DFT results

a stack of MoSe2, WSe2 and WSe2 (bottom to top) in AbA BaB CbC stacking (registry given bottom first, anions in caps, strained to a shared lattice constant a) was studied in LDA (remark: not checked against measurements), where its spacing between the facing atomic planes of layers 1 and 2 (from the bottom) equals 3.056 Å and its spacing between the facing atomic planes of layers 2 and 3 (from the bottom) equals 3.084 Å.
Within optB86b-vdW, a 5-layer stack of MoS2 in AbA BcB CbC BaB AbA stacking (sites lettered from the bottom, anions in capitals) (remark: not checked against measurements) is found to have a spacing between the facing atomic planes of layers 1 and 2 (from the bottom) of 3.038 Å, a spacing between the facing atomic planes of layers 2 and 3 (from the bottom) of 3.059 Å, a spacing between the facing atomic planes of layers 3 and 4 (from the bottom) of 3.038 Å and a spacing between the facing atomic planes of layers 4 and 5 (from the bottom) of 3.059 Å.
few-layer WSe2 (5 layers, stacked AbA CaC AbA CaC AbA) (stacking listed bottom to top, anions in uppercase) was studied in LDA (remark: not checked against measurements), where its spacing between the facing atomic planes of layers 1 and 2 (from the bottom) equals 3.081 Å, its spacing between the facing atomic planes of layers 2 and 3 (from the bottom) equals 3.088 Å, its spacing between the facing atomic planes of layers 3 and 4 (from the bottom) equals 3.088 Å and its spacing between the facing atomic planes of layers 4 and 5 (from the bottom) equals 3.081 Å.
an 8-layer stack of BN in Ab Bc Ca Ab Bc Ca Ab Bc stacking (stacking listed bottom to top, anions in uppercase) was studied in rev-vdW-DF2 (remark: not checked against measurements), where its spacing between the facing atomic planes of layers 1 and 2 (from the bottom) equals 3.272 Å, its spacing between the facing atomic planes of layers 2 and 3 (from the bottom) equals 3.261 Å, its spacing between the facing atomic planes of layers 3 and 4 (from the bottom) equals 3.259 Å, its spacing between the facing atomic planes of layers 4 and 5 (from the bottom) equals 3.259 Å, its spacing between the facing atomic planes of layers 5 and 6 (from the bottom) equals 3.259 Å and its spacing between the facing atomic planes of layers 6 and 7 (from the bottom) equals 3.261 Å.